Computed values

Q: What does DFT-r2SCAN give for Co2NiCu2Al5 intermetallic [Cm]?
A: The average distance from the Co site to its first coordination shell is 2.517 Å.